First-principles data

[scalar-relativistic r2SCAN] free pair of neutral cesium and lanthanum atoms, lowest electronic state found: HOMO energy at 2.4 Å = -2.72 eV, HOMO energy at 2.6 Å = -2.73 eV, HOMO energy at 2.8 Å = -2.00 eV, HOMO energy at 3 Å = -1.93 eV, HOMO energy at 3.25 Å = -2.61 eV
[scalar-relativistic r2SCAN] free pair of neutral carbon and neon atoms, lowest electronic state found: HOMO energy at 0.07 Å = -7.87 eV, HOMO energy at 0.1 Å = -7.43 eV, HOMO energy at 0.125 Å = -7.23 eV, HOMO energy at 0.15 Å = -6.68 eV, HOMO energy at 0.2 Å = -6.03 eV, HOMO energy at 0.25 Å = -5.78 eV
[scalar-relativistic r2SCAN] free pair of neutral carbon and titanium atoms, lowest electronic state found: HOMO energy at 0.8 Å = -2.50 eV, HOMO energy at 0.9 Å = -1.73 eV, HOMO energy at 1 Å = -2.65 eV, HOMO energy at 1.1 Å = -2.94 eV, HOMO energy at 1.2 Å = -3.22 eV, HOMO energy at 1.3 Å = -3.49 eV
[scalar-relativistic r2SCAN] free pair of neutral germanium and strontium atoms, lowest electronic state found: HOMO energy at 0.3 Å = -4.36 eV, HOMO energy at 0.35 Å = -4.75 eV, HOMO energy at 0.4 Å = -2.19 eV, HOMO energy at 0.45 Å = -3.55 eV, HOMO energy at 0.5 Å = -4.35 eV, HOMO energy at 0.6 Å = -4.03 eV
[scalar-relativistic r2SCAN] free pair of neutral technetium and hafnium atoms, lowest electronic state found: HOMO energy at 1.4 Å = -3.26 eV, HOMO energy at 1.5 Å = -3.50 eV, HOMO energy at 1.6 Å = -3.78 eV, HOMO energy at 1.8 Å = -4.15 eV, HOMO energy at 2 Å = -3.80 eV
[scalar-relativistic r2SCAN] free pair of neutral arsenic and xenon atoms, lowest electronic state found: HOMO energy at 0.3 Å = -3.09 eV, HOMO energy at 0.35 Å = -1.92 eV, HOMO energy at 0.4 Å = -2.61 eV, HOMO energy at 0.45 Å = -3.87 eV, HOMO energy at 0.5 Å = -2.92 eV, HOMO energy at 0.6 Å = -3.77 eV
[scalar-relativistic r2SCAN] an isolated pair of neutral Cl and Mn atoms, lowest electronic state found: HOMO energy at 0.5 Å = -5.35 eV, HOMO energy at 0.6 Å = -6.01 eV, HOMO energy at 0.7 Å = -4.97 eV, HOMO energy at 0.8 Å = -5.43 eV, HOMO energy at 0.9 Å = -4.89 eV, HOMO energy at 1 Å = -4.76 eV
[scalar-relativistic r2SCAN] free pair of neutral helium and tin atoms, lowest electronic state found: HOMO energy at 0.35 Å = -6.28 eV, HOMO energy at 0.4 Å = -6.30 eV, HOMO energy at 0.45 Å = -6.33 eV, HOMO energy at 0.5 Å = -6.32 eV, HOMO energy at 0.6 Å = -6.15 eV, HOMO energy at 0.7 Å = -5.82 eV
[scalar-relativistic r2SCAN] free pair of neutral manganese and selenium atoms, lowest electronic state found: HOMO energy at 0.6 Å = -2.97 eV, HOMO energy at 0.7 Å = -4.98 eV, HOMO energy at 0.8 Å = -4.81 eV, HOMO energy at 0.9 Å = -5.10 eV, HOMO energy at 1 Å = -4.40 eV, HOMO energy at 1.1 Å = -5.07 eV
[scalar-relativistic r2SCAN] free pair of neutral germanium and lanthanum atoms, lowest electronic state found: HOMO energy at 0.3 Å = -2.88 eV, HOMO energy at 0.35 Å = -1.95 eV, HOMO energy at 0.4 Å = -3.47 eV, HOMO energy at 0.45 Å = -3.69 eV, HOMO energy at 0.5 Å = -2.92 eV, HOMO energy at 0.6 Å = -3.13 eV
[scalar-relativistic r2SCAN] free pair of neutral zinc and tin atoms, lowest electronic state found: HOMO energy at 0.7 Å = -6.93 eV, HOMO energy at 0.8 Å = -7.44 eV, HOMO energy at 0.9 Å = -6.52 eV, HOMO energy at 1 Å = -5.66 eV, HOMO energy at 1.1 Å = -5.27 eV, HOMO energy at 1.2 Å = -5.39 eV
[scalar-relativistic r2SCAN] free pair of neutral sulfur and chromium atoms, lowest electronic state found: HOMO energy at 0.2 Å = -5.81 eV, HOMO energy at 0.25 Å = -5.10 eV, HOMO energy at 0.3 Å = -4.94 eV, HOMO energy at 0.35 Å = -4.95 eV, HOMO energy at 0.4 Å = -3.61 eV, HOMO energy at 0.45 Å = -3.46 eV